Calculated properties

Crystal & System & Functional & Remark & Rice-Wang ΔW$_{sep}$ per solute, solute retained on the cleaved SiC surface (< 0 embrittling) [eV] & Shift in the work of separation per unit interface area due to segregation, for cleavage leaving the solute on SiC [J/m2] \\
\hline
interstitial O at the coincidence interface of NiAl(110) with Si-terminated 3C-SiC(111) & 1 solute per 1.16 nm², 10:14 surface unit cell match, twist angle 10.9°, SiC strain 1.4% and -0.6% & r²SCAN & this method missed its lab check; an idealized interface, with no sites tried inside the SiC; includes a transfer of charge that parted faces wouldn't have & 0.03 & 0.00 \\